Q: What does HISS give for W on Hf's site next to interstitial H in HfZrO4 (space group Pc) (net spin 1 μB at charge +2 and 2 μB at charge +1, in a metastable form at charge +2) (remark: the pair isn't bound at some charges; the host also self-traps holes; such barriers missed their lab check, and real ones can be far lower)?
A: The Marcus barrier height for hole trapping at the defect with charge +1 is 1.62 eV.